Simulation summary

low-density a-InGaZnO4 (ρ = 5.53 g/cm³), O atom (bonded to 3 In and 1 Ga; 3.65 Å from the defect) at an O vacancy (charge 0; the missing O was bonded to 3 In and 1 Ga; nearest metals In at 1.5 Å, Ga at 1.8 Å, In at 2.6 Å, In at 2.7 Å and Ga at 3.2 Å) by LAK on r2SCAN geometries (remark: such values missed their lab check; a learned potential made the glass; includes a lasting rearrangement of the glass) => ¹⁷O quadrupolar coupling constant C_Q 1.39 MHz